Simulation summary

Sn2HfTiO6 (space group P4/mmm) by PBEsol → volume 12.9 Å³/atom
La2YLuO6 (space group Pm) by SevenNet-0 (machine-learned potential) → formation energy -3.50 eV/atom
Al2NP (space group P-6m2) by rev-vdW-DF2 → electron effective mass 0.16 m_e
ZnGeN2 (space group R3m) by PBEsol → density 5.968 g/cm³, mean distance to the nearest neighbour 1.880 Å, lattice constant a 3.186 Å, lattice constant c 15.76 Å, mean distance from the Ge site to its first shell of neighbours 1.795 Å